First-principles data

- CdI2-type VTe₂: vdW-DF2 near-Fermi-level density of states (DOS, window half-width ≈ 0.4 eV) 0.826 states/eV per atom, spin polarization near the Fermi level 68.90 %, maximum local spin moment 1.444 μ_B
- HfZrMoN3 in P63mc, W substituting for Mo, 1 in 8: r2SCAN+SOC near-Fermi-level density of states (DOS, window half-width ≈ 0.4 eV) 0.446 states/eV per atom
- monoclinic Ti₂Pt₂CoCu₃ in Pm, monoclinic: r²SCAN (remark: doubtful: the average over energy may be far from the value at the Fermi level itself, and can even change the other way) near-Fermi-level density of states (DOS, window half-width ≈ 0.4 eV) 0.578 states/eV per atom
- tetragonal MnPt₁₄Pd in P4/mmm, tetragonal, Cᵢ (q = 0) defect, 32-atom supercell: HSE06 near-Fermi-level density of states (DOS, window half-width ≈ 0.4 eV) 0.665 states/eV per atom, spin polarization near the Fermi level -32.00 %, total magnetic moment per cell 20.6 μ_B, maximum local spin moment 4.298 μ_B
- tetragonal Ag₉Al₂Sn in P4/mmm, tetragonal: HSE06 near-Fermi-level density of states (DOS, window half-width ≈ 0.4 eV) 0.253 states/eV per atom
- cubic NbIrCu₄ in F4̄3m, cubic, V_Ir (q = 0) defect, 24-atom supercell: r²SCAN near-Fermi-level density of states (DOS, window half-width ≈ 0.4 eV) 0.449 states/eV per atom
- cubic PdCu₄In in F4̄3m, cubic, Pd_In (q = 0) defect, 24-atom supercell: PBEsol near-Fermi-level density of states (DOS, window half-width ≈ 0.4 eV) 0.395 states/eV per atom
- tetragonal Sn₃Te in P4/mmm, tetragonal, S_Te defect, 1 in every 8 substituted: HSE06 near-Fermi-level density of states (DOS, window half-width ≈ 0.4 eV) 0.357 states/eV per atom
- trigonal ordered PtS₀.₆SeTe₀.₄ in P3m1, trigonal, As_S defect (site 3 of 3), 1 in every 9 substituted: r2SCAN+D3(BJ) near-Fermi-level density of states (DOS, window half-width ≈ 0.4 eV) 0.216 states/eV per atom
- tetragonal ScTiRh in P4/nmm, tetragonal, Au_Rh defect, 1 in every 8 substituted: PBEsol near-Fermi-level density of states (DOS, window half-width ≈ 0.4 eV) 1.018 states/eV per atom
- monoclinic La₄BiAs₂Se in P2/m, monoclinic: OFR2 near-Fermi-level density of states (DOS, window half-width ≈ 0.4 eV) 0.332 states/eV per atom
- orthorhombic Zr₅FePt₂ in Pbam, orthorhombic: PBEsol near-Fermi-level density of states (DOS, window half-width ≈ 0.4 eV) 1.001 states/eV per atom
- BaCu3O4 in Cmmm, In substituting for Cu (site 2 of 2), 1 in 12: PBEsol near-Fermi-level density of states (DOS, window half-width ≈ 0.4 eV) 0.293 states/eV per atom, total magnetic moment per cell 0.044 μ_B, maximum local spin moment 0.381 μ_B
- trigonal ordered HfTa₀.₅Nb₁.₅N₃ in P3m1, trigonal, Zr_Hf defect (site 1 of 2), 1 in every 8 substituted: HSE06 near-Fermi-level density of states (DOS, window half-width ≈ 0.4 eV) 0.184 states/eV per atom
- tetragonal Ca₂Pt₃AgGe₄ in P4̄m2, tetragonal, V_Pt (q = 0) defect (5-fold site), 30-atom supercell: TASK near-Fermi-level density of states (DOS, window half-width ≈ 0.4 eV) 0.386 states/eV per atom
- tetragonal Zr₅Te₄ in I4/m, tetragonal: HSE03 near-Fermi-level density of states (DOS, window half-width ≈ 0.4 eV) 0.563 states/eV per atom
- Ag2ZnAsSe4 in I-4: PBEsol near-Fermi-level density of states (DOS, window half-width ≈ 0.4 eV) 0.319 states/eV per atom
- tetragonal BaPd₂P in I4₁/amd, tetragonal, Cᵢ (q = 0) defect, 32-atom supercell: rMS-RPBEl near-Fermi-level density of states (DOS, window half-width ≈ 0.4 eV) 0.309 states/eV per atom
- trigonal NbMoCoAl₉ in P312, trigonal, Ag_Al defect (site 3 of 4), 1 in every 27 substituted: mBEEF near-Fermi-level density of states (DOS, window half-width ≈ 0.4 eV) 0.612 states/eV per atom
- monoclinic Ti₃TaS₂Te₅Se in Pm, monoclinic: rVV10 near-Fermi-level density of states (DOS, window half-width ≈ 0.4 eV) 0.561 states/eV per atom
- 4H hexagonal Ag: HSE12s near-Fermi-level density of states (DOS, window half-width ≈ 0.4 eV) 0.225 states/eV per atom
- cubic PtCu₃ in Pm3̄m, cubic, Hf_Pt defect, 1 in every 8 substituted: PBEsol near-Fermi-level density of states (DOS, window half-width ≈ 0.4 eV) 0.412 states/eV per atom
- orthorhombic Cu₃NiTe₂Se₂ in Cmm2, orthorhombic: AM05 near-Fermi-level density of states (DOS, window half-width ≈ 0.4 eV) 0.751 states/eV per atom, mixing enthalpy with respect to P4̄3m Cu₃NiTe₄ and P4̄3m Cu₃NiSe₄ -10.15 meV/atom
- InSb4Te7 in P-3m1, neutral B interstitial, 36-atom cell: MS0 near-Fermi-level density of states (DOS, window half-width ≈ 0.4 eV) 0.250 states/eV per atom
- Mg3La4Y in P4/mmm, Lu substituting for Y, 1 in 4: PBEsol near-Fermi-level density of states (DOS, window half-width ≈ 0.4 eV) 1.175 states/eV per atom
- hexagonal Pt₂Si₃ in P6₃/mmc, hexagonal: MS2 near-Fermi-level density of states (DOS, window half-width ≈ 0.4 eV) 0.273 states/eV per atom
- cubic Pd₆Cu₂B in Fm3̄m, cubic: r²SCAN (remark: doubtful) near-Fermi-level density of states (DOS, window half-width ≈ 0.4 eV) 0.531 states/eV per atom
- tetragonal TiRh₄Al₃ in P4/mmm, tetragonal, Ti_Al (q = 0) defect (site 2 of 3), 32-atom supercell: r2SCAN+rVV10 near-Fermi-level density of states (DOS, window half-width ≈ 0.4 eV) 0.581 states/eV per atom
- tetragonal Mg₄YAu₅ in P4/mmm, tetragonal, Al_Mg defect (next to 8 Au and 6 Mg), 1 in every 16 substituted: SOGGA near-Fermi-level density of states (DOS, window half-width ≈ 0.4 eV) 0.385 states/eV per atom
- trigonal PdSeS in P3m1, trigonal, P_S defect, 1 in every 9 substituted: optB88-vdW near-Fermi-level density of states (DOS, window half-width ≈ 0.4 eV) 0.371 states/eV per atom
- tetragonal MnFeRh₄Al₂ in P4/mmm, tetragonal: BEEF-vdW near-Fermi-level density of states (DOS, window half-width ≈ 0.4 eV) 0.467 states/eV per atom, spin polarization near the Fermi level -27.20 %, maximum local spin moment 3.679 μ_B
- trigonal AuCu₅Sn₄Bi₂ in P3m1, trigonal, Si_Bi defect (next to 6 Cu), 1 in every 6 substituted: HSE06 near-Fermi-level density of states (DOS, window half-width ≈ 0.4 eV) 0.342 states/eV per atom